With r2SCAN+rVV10, we obtain for Ba2SrCaS4 in P2/m (at 300 K) a lattice thermal conductivity along the a axis of 4.5 W/m·K, a κ_L along b of 5.2 W/m·K and a c-axis lattice thermal conductivity of 4.5 W/m·K.
With r2SCAN+rVV10, we obtain for RbGdS2 in R-3m, rhombohedral (at 600 K) a phonon thermal conductivity of 2.0 W/m·K, a k_L (no isotope scattering) of 2.0 W/m·K, a κ_L at 100 nm grain size of 1.7 W/m·K, a thermal diffusivity due to phonons of 1.4 mm²/s, an isochoric heat capacity per unit volume of 1.48 MJ/(m³ K) and an anharmonic linewidth/frequency (heat-capacity-weighted, %) of 3.8.